First-principles data

Calculations on Sn3Ge4Si3 (Imm2) with DFT (r2SCAN) yield a lattice parameter a of 4.152 Å, a lattice constant b of 4.152 Å and a unit cell dimension c of 29.48 Å.
With optB86b-vdW, we obtain for MnAu12Ag3 (P4/mmm) a DOS spin polarization near E_F of -14.93 % and a largest single-site spin moment (m_max) of 4.000 μB.
Calculations on Hf8Al3GaS2 (P1) with DFT (r2SCAN) yield a ρ_calc of 10.26 g/cm^3, an avg. NN distance r_NN of 2.490 Å, a lattice parameter a of 6.032 Å, a lattice constant b of 6.934 Å, a unit cell dimension c of 6.967 Å and a mean nearest-neighbor distance d_NN(Ga) of 2.508 Å.
With DFT (PBEsol), we obtain for TaAlSi (0001) (P3_212) (film thickness 9.0 Å) a near-Fermi-level density of states (DOS, window half-width ≈ 0.2 eV) of 0.596 states/eV per atom.
With DFT (PBEsol), we obtain for a Sc-on-Fe substitution in isoferroplatinum (FePt3) (substituted fraction x = 1/8) (remark: not the ground state) a ΔE_sub of -3.41 eV.
With DFT (PBEsol), we obtain for the neutral Ga self-interstitial in Ga5Al3P3As5 (P3m1) (48 atoms/cell) a theoretical widest gap in the density of states around E_F of 0.794 eV and a theoretical energy gap between occupied and unoccupied states of 0.000 eV.
With DFT (PBEsol), we obtain for W3P2N (P-62c) a near-Fermi-level density of states (DOS, window half-width ≈ 0.4 eV) of 0.495 states/eV per atom.
Calculations on ZnInNO (100) (Pca2_1) (film thickness 14.7 Å) with SOGGA yield an IP of 5.30 eV.
With OFR2, we obtain for a neutral Nb-on-Ti antisite defect (site 3 of 3) in NbTi3O8 (Pmm2) (24 atoms/cell) a near-Fermi-level density of states (DOS, window half-width ≈ 0.4 eV) of 0.523 states/eV per atom.
With DFT (r2SCAN), we obtain for GaAlAsSb (Pmc2_1) an atomic volume of 25.9 A^3/atom.
With r2SCAN+SOC, we obtain for the (010) surface of Zr3N2 (Immm) (9.0 Å film) an electron work function of 3.11 eV.
Calculations on N substituting for C (site 5 of 6) in TiMo3Si2C6 (P3m1) (1 in 24) with GAM (remark: doubtful: the cells may differ in a second way, such as a distortion that only some of them made, so their differences needn't come from the stated change) yield a near-Fermi-level density of states (DOS, window half-width ≈ 0.4 eV) of 0.433 states/eV per atom.